the 6-cation-layer unsupported (112) slab of anatase TiO2 (space group I41/amd) (with 1 × (2 N in place of 3 O) per side per cell, in-plane cell area 29 Å²) was studied in HSE06 on r2SCAN+rVV10 geometries (remark: not checked against measurements; these methods wrongly put other TiO2 phases below rutile), where its energy relative to the bulk rutile (P42/mnm) phase and free NH3 and H2O at 0 K equals 1006.6 meV per cation and its relative energy of the corresponding bulk phase (bulk rutile, P42/mnm, taken as zero) equals -91.7 meV per cation.